DFT results

crystal & symmetry & system & functional & result \\
\hline
NbNiO6Sr2 & I4/m & bands: pbesol & PBEsol+Gutzwiller & Gutzwiller mass enhancement m*/m 1.27; Sommerfeld coefficient γ per formula unit in the Gutzwiller approximation 11.0 mJ/(mol K²); RMS local magnetic moment along one axis on the most magnetic site (Gutzwiller approximation) 1.235 μ_B \\
Ga3OTi5 & P63/mcm & - & r²SCAN+Gutzwiller & Gutzwiller mass enhancement m*/m 1.09; RMS local magnetic moment along one axis on the most magnetic site (Gutzwiller approximation) 1.55 μ_B \\